Computed values

At the rev-vdW-DF2 level, the band of the bend of SiH bonded to two Cl and Ge (the lower in wavenumber of 2 such; one mode per cell) at the reacting site after the step SiH2Cl2(g) → SiHCl2* + H* (at neighbouring atoms of two dimers in one row (bare Ge and bare Ge)) on (2×1) reconstruction of clean Si(001) (slab model with a cell area of 2.4 nm²) (remark: the product may have lower forms) shows a wave number (harmonic) of 697 cm-1.